Computed values

Q: What does r2SCAN meta-GGA give for Gd<sub>3</sub>Lu<sub>13</sub>O<sub>24</sub> (C2)?
A: The Gd 5d electron count per atom (filled states) is 1.2, the normalized first moment of the occupied Gd 5d projected density of states about the VBM is -2.54 eV, the Gd 4f electron count per atom (filled states) is 7.1, the normalized first moment of the occupied Gd 4f projected density of states about the VBM is -2.00 eV, the Lu 5d electron count per atom (filled states) is 1.2 and the normalized first moment of the occupied Lu 5d projected density of states about the VBM is -2.55 eV.